Calculated properties

1. Sc4HfTiIn6 in I4/mmm: MACE-MPA-0 (machine-learned potential) V/N 21.8 Å3/atom
2. Mg₂CdO₃ in P3̄m1, under biaxial strain of +1.6% in the (101̄0) plane: PET-MAD-S 1.6 (machine-learned potential) V/N 10.8 Å3/atom